Computed values

Zn4Sn2SiGeN8 [P1] / PET-MAD-S 1.6+D3(BJ) (machine-learned potential) / E_f -0.4 eV atom⁻¹
InC [P63/mmc] / DFT-PBEsol / volume 16 Å3/atom
Th2Ag [I4/mcm] / DFT-PBEsol / bulk modulus 82 GPa
Na2PdC2 [P-3m1], neutral C vacancy, 30-atom cell, from the pure elements / MACE-MPA-0 (machine-learned potential) / E_form 2.6 eV